## PbSi6C in P-42m
r2SCAN results
E_f: 0.40 eV atom⁻¹

## Au3PS4 in P-43m
BLYP results
V/N: 24.0 Å³/atom

## ScSbO4 in Cmmm, -1% (010) biaxial strain
r²SCAN0 results
computed minimum direct band gap: 4.754 eV

## Cs2KInCl6 in R-3
PBEsol results
lowest Γ-point phonon frequency excluding acoustic modes (imaginary reported as negative): 21.38 cm⁻¹
direction-averaged optical dielectric constant: 2.786
long-wavelength refractive index n_∞ averaged over polarisation directions: 1.669
birefringence (n_e − n_o): 0.004

## CsErS2 in R-3m, +2.4% biaxial strain in the (0001) plane, other dimensions held
PBEsol results
largest atomic spin magnetic moment: 2.767 μ_B
elastic strain energy: 9.177 meV atom⁻¹
avg. in-plane stress (+ = tension): 2.113 GPa

## Cs2TeN2 in R-3m
WC results
effective mass of electrons: 1.08 m_e

## Cd6S3Se2Te in R3m
HSE06 results
computed minimum direct band gap: 0.772 eV

## Sb2Sc2SeS3Te2 in Cm
AK13 results
effective mass of electrons: 0.92 m_e